## H substituting for O (H_O) in amorphous In2O3 simulated with 150-atom cells, electron chemical potential at the CBM, 7 sampled sites that can bind excess electrons
DFT-r2SCAN results
remark: a learned potential made the glass; not checked against measurements
share of sites whose stable charge is +1: 100 %

## O vacancy holding one H in amorphous In-Al oxide (In:Al = 2:1), electron chemical potential at the CBM, 6 sampled sites that can bind excess electrons
DFT-HSE06 results
remark: a learned potential made the glass; not checked against measurements
share of sites whose stable charge is +1: 100 %